Simulation summary

unsupported 8-cation-layer (011) slab cleaved from ferroelectric o-HfO<sub>2</sub> (Pca21), bulk P ∥ c, 1×2 cell, 1 × [F⁻(ads) on the +P face, substitutional F_O on the −P face] per 74 Å² cell / LDA on r2SCAN+rVV10 geometries (remark: not checked against measurements; includes the effect of the field from its faces' net charge; rough, as the bare film leaves this phase) / reaction energy per pair of surface charges added to the bare film, consuming HF and releasing H<sub>2</sub>O (negative = favorable): -1.054 eV
bixbyite In<sub>2</sub>O<sub>3</sub> [Ia-3, #206], In-site Mg adjacent to a missing O atom (Mg<sub>In</sub>–v<sub>O</sub>), charge +2, spin 1/2, on the In site with 6 O at a mean 2.19 Å, about C1 symmetry, nucleus: O with 1 Mg at 2.03 Å and 2 In at 2.26 to 2.27 Å, with the most spin / PBEsol on HSE06 geometries / ¹⁷O hyperfine coupling (A<sub>xx</sub> + A<sub>yy</sub> + A<sub>zz</sub>)/3: -29.5 MHz / A<sub>dip</sub>(¹⁷O) (A∥ = A<sub>iso</sub> + 2A_dip): -71.1 MHz / electric quadrupole interaction constant eQV_zz/h of O-17: -7.03 MHz / net unpaired spin inside the atomic Voronoi polyhedron: 0.478 electrons
2H-WSe2 [P63/mmc], interstitial B / r2SCAN+rVV10 / nearest-neighbour B–W distance, charge state +1: 1.99 Å / nearest-neighbour B–W distance, charge state -1: 2.12 Å
clean Mo(110) surface, Cl atom (in Cl3W; bonded to W, and to 3 Mo of the surface) of the adsorbed product of the step WCl4* → WCl3* + Cl* (earlier: WCl5 dissociates at its bond to Cl), adsorbed at an areal density of 0.89/nm² / RPBE ΔSCF on r2SCAN+rVV10 geometries (remark: not checked against measurements; the product may have lower forms) / Cl 2p3/2 core-level shift (CLS) from Cl bound to H in gas-phase HCl after conversion to the vacuum scale by adding the adsorbate-free surface's work function: -3.21 eV
gas-phase electron-impact dissociative ionization e + Ga(NCO)<sub>3</sub> → Ga(NCO)<sub>2</sub>⁺ + NCO + 2e / r2SCAN-D4//ωB97X-D3(BJ) (remark: not checked against measurements) / 0 K thermochemical threshold energy: 12.18 eV
4H-SiC, Cr interstitial defect (Cr<sub>i</sub>) / DD-RSH-CAM (remark: a lower state may be missing; less sure for a partly filled d or f shell; a charge may not be stable; this method missed its lab check) / ε(0/-1) − E<sub>v</sub>: 3.26 eV / E<sub>c</sub> − ε(0/-1): 0.08 eV
amorphous phase of TiN, spin-unpolarized / r2SCAN meta-GGA (remark: not checked against measurements; a learned potential made the glass; rough, from one cell) / bulk modulus: 200 GPa
added Bi atom in a-SiCN:H (H content 39 at.%), total cell charge +3, mean over cells of the lowest-energy site / r2SCAN meta-GGA (remark: the glass is a bond-switching model) / Bader charge of Bi: 1.47 e / spin moment of the whole cell (N↑ − N↓): 0 Bohr magnetons
bare Ru(0001), reaction Hf(NMe2)4 → C8H23HfN4* + H* (by C-H scission; Hf(NMe2)4 = tetrakis(dimethylamido)hafnium) at a full inhibitor layer of methoxytrimethylsilane (bound by SiMe3(OMe) → SiC4H11O* + ½ H2; 2.5 per nm²), less one molecule per cell,, 1.57 nm² cell, gas at 10 Pa / transition-state theory on optB88-vdW//r2SCAN+rVV10 (remark: not checked against measurements; a higher saddle may lie on the way; an unconfirmed saddle; assumes that the H is carried off; no path to this product was searched; the inhibitors move aside, over an unknown barrier; with estimated vibrations) / log₁₀ of the net reaction rate per surface site (s⁻¹) at 150 °C, side reactions ignored: 3.0 / log₁₀ of the net reaction rate per surface site (s⁻¹) at 250 °C, side reactions ignored: 1.2 / log₁₀ of the net reaction rate per surface site (s⁻¹) at 350 °C, side reactions ignored: -0.1
bare silicon (001) surface with a 2×1 reconstruction, band of the antisymmetric Si-Cl stretch of Cl bonded to Si (one mode per cell) at the reacting site after the step SiH2Cl2(g) → SiHCl2* + H* (at neighbouring atoms of two dimers in one row (bare Ge and bare Ge)), simulation cell of 2.4 nm² / r2SCAN+rVV10 (remark: the product may have lower forms) / ⟨d⟩ of the stretching bonds: 2.049 Å / Cartesian spring constant between the bonded atoms along the internuclear axis: 14.9 eV/Å²
h-BN-like GaN with 16.7% Gd substitution on the cation sublattice, layers constrained to be planar, -3% biaxial strain relative to the wurtzite phase's (0001) plane, one Ga<sub>40</sub>Gd<sub>8</sub>N<sub>48</sub> SQS cell / DFT-LDA (remark: not checked against measurements) / energy difference from the wurtzite film, E − E<sub>film</sub>(wurtzite): 541.0 meV per formula unit
NH<sub>2</sub>- and NH-covered beta-phase Si<sub>3</sub>N<sub>4</sub>(0001) (6.0 and 6.0 per nm², respectively), surface N atom (bonded to H and Si, and to Si of the adsorbate; level with the adsorbate-free surface's top heavy atom) beside the adsorbed product of the step N-H* + N-Si(SiCl3)Cl2* → (N)2Si(SiCl3)Cl* + HCl (earlier: Si2Cl6 binds at N-H and loses Cl as HCl; SiCl3 = trichlorosilyl), adsorbed at an areal density of 0.67/nm² / PBEsol ΔSCF on r2SCAN+rVV10 geometries (remark: its lab check passed, but had no case like this; the product may have lower forms) / E<sub>B</sub>(N 1s) (adsorbate-free surface E<sub>vac</sub> = 0, calibrated to one experimental line): 401.54 eV / N 1s binding energy shift relative to the substrate peak: 0.98 eV
InGaZnO<sub>4</sub> (amorphous), O atom (bonded to 2 In and 1 Ga; 2.76 Å from the defect) at interstitial H (charge -1; as H on metal; nearest metals Zn at 1.7 Å, Ga at 1.9 Å, In at 3.0 Å, In at 3.3 Å and Zn at 3.4 Å) / r2SCAN meta-GGA (remark: such values missed their lab check; a learned potential made the glass; usually not the lowest form at this charge) / ¹⁷O quadrupole coupling constant (C_Q): 5.14 MHz / EFG asymmetry parameter η: 0.17
Si<sub>22</sub>C<sub>22</sub>O<sub>33</sub>H<sub>66</sub> model of organosilicate glass (SiCOH) with a methyl-to-silicon ratio of 1, one CH4 molecule, static geometry at the minimum-energy site of one simulation cell, centre 2.48 Å from the closest atom of the guest-free glass, closest contact H···H = 2.23 Å / r2SCAN+rVV10 (remark: the glass is a bond-switching model) / QTAIM charge of the molecule: 0.01 e / maximum intramolecular bond length d<sub>max</sub>: 1.092 Å / max. atomic displ. (host atoms): 0.47 Å / strain energy of the glass network: 0.04 eV
bare Ru(0001) surface versus a methylated amorphous SiO<sub>2</sub> surface used to model SiOCH, with 2.8 Si-CH<sub>3</sub> and 1.4 OH per nm², initial uptake of bis(ethylcyclopentadienyl)ruthenium after the inhibitor 1,3-dimethylimidazol-2-ylidene (100 Pa; a full layer wherever it stays), P<sub>prec</sub> = 10 Pa / transition-state theory on optB88-vdW//r2SCAN+rVV10 (no better than guessing on published processes) (remark: r2SCAN+rVV10 missed its lab check on sticking probabilities; first steps on ideal surfaces, not a film's selectivity; one patch of a glass that a learned potential made; the slab may have a lower form; this approach missed its lab check on selectivity; uptake on Ru(0001) is rough; uptake on SiOCH may be too high) / log10 of the uptake rate ratio of Ru(0001) to SiOCH at 150 °C: -10.0 / log10 of the uptake rate ratio of Ru(0001) to SiOCH at 250 °C: -10.8 / log10 of the uptake rate ratio of Ru(0001) to SiOCH at 350 °C: -9.9
α-quartz SiO<sub>2</sub>, O-site N adjacent to O-site N (N<sub>O</sub>–N<sub>O</sub>), charge +1, spin 1/2, about C1 symmetry, nucleus: O with 2 Si at 1.60 to 1.62 Å, 2.74 Å from the atom with the most spin / r2SCAN on HSE06 geometries (remark: in a test radical the isotropic part was over 25% off the all-electron value) / ¹⁷O hyperfine coupling (A<sub>xx</sub> + A<sub>yy</sub> + A<sub>zz</sub>)/3: -5.13 MHz / A<sub>dip</sub>(¹⁷O) (A∥ = A<sub>iso</sub> + 2A_dip): -4.51 MHz